First-principles data

formula & symmetry & case & method & change in volume [%] \\
\hline
hexagonal dicobalt germanide & No. 194 & at 4 gigapascals & DFT-PBE & -1.872 \\